DFT results

Q: What does PET-OMat-S (machine-learned potential) give for Bi2Se2S in Pnma?
A: The atomic volume is 29.6 Å³/atom.

Q: What does PBEsol give for the (11-20) surface of 4H-ZnS in P63mc (7.6 Å film)?
A: The average nearest-neighbor distance is 2.262 Å, the slab thickness between the outermost nuclei is 6.037 Å and the shortest interatomic distance d_min is 2.239 Å.

Task: estimate the LDA result for the (100) facet of Ga₂NP in #31 (7.0 Å film).
Answer: valence band maximum below the vacuum level 5.83 eV

Q: What does r2SCAN give for the (11-20) facet of Al₄N₃P in #156 (8.2 Å film)?
A: The surface formation energy is 0.99 J m-2.